Crystal & Case & Method & Length of the new Si-H bond in the product [Å] \\
\hline
(2×1)-reconstructed Si(100) surface with each dimer atom capped by a single H & etch step (*Si)2(*SiH)SiH + H(g) → (*Si)2SiH2 + *SiH• (H• breaking the Si-Si dimer bond; biaxially strained by -2%), 1.14 nm² slab model & r²SCAN+rVV10 & 1.49 \\